Computed values

B2GP-PLYP-D3(BJ)//ωB97X-D3(BJ) predicts that the SbO(OH)⁺ + OH + 2e⁻ channel in electron ionization of gas-phase SbO(OH)2 (remark: not checked against measurements) has a thermochemical threshold energy at 0 K of 11.57 eV.